Computed values

HISS + one-dimensional multiphonon theory with HSE06 coupling predicts that F on N's site next to interstitial H in wurtzite GaN (P63mc) (net spin 0 μB at charge +3 and 1 μB at charge +2) (remark: one charge is never the lowest (negative U); the pair isn't bound at some charges; one vibration describes it poorly; from an extrapolated curve; near or past the s-wave limit, so it only shows fast capture; such values missed their lab check badly, and real capture can be far faster) has a direct multiphonon electron capture cross-section at 300 K, charge state +3 of 2.2e-11 cm².

HSE06 + one-dimensional multiphonon theory predicts that a C–vacancy defect pair (C_O–V_O) in monoclinic hafnium oxide (4-fold Hf-coordinated O site (mean distance 2.20 Å) and 3-fold Hf-coordinated O site (mean distance 2.08 Å), total magnetic moment 1 μB for q = +1 and 0 μB for q = 0) (remark: one charge is never the lowest (negative U); the host also self-traps holes; from an extrapolated curve; such values missed their lab check badly, and real capture can be far faster) has a σp (direct multiphonon, 300 K, q = 0) of 5.9e-21 cm², a σp (direct multiphonon, 150 K, q = 0) of 1.2e-21 cm², a σp (direct multiphonon, 450 K, q = 0) of 3e-20 cm², a hole capture coefficient Cp at 300 K by direct multiphonon capture, initial charge state 0 of 3.9e-14 cm³/s and an Ea(σp) near 300 K, q = 0 before capture of 0.09 eV.